DFT results

Formula & Case & Functional & Remark & Reaction energy E$_{rxn}$, non-interacting separate adsorbates [eV] \\
\hline
reaction Ir(CH2CH)(C2H4)(acac)* → Ir(C2H4)(acac)* + CH2CH* on Ir(100) & acac: acetylacetonate & rev-vdW-DF2 & this method puts whole depositions too far uphill & -0.39 \\